Calculated properties

1. Ti5CN4 in I4/mmm, (001) surface, 10.6 Å film: r²SCAN average nearest-neighbor distance 2.066 Å, distance between the top and bottom atomic planes of the slab 8.589 Å, shortest nearest-neighbor distance 1.989 Å
2. MnPdP in P4/nmm, (100) surface, 3.6 Å film: PET-OMat-S (machine-learned potential) surface formation energy 1.34 J m⁻²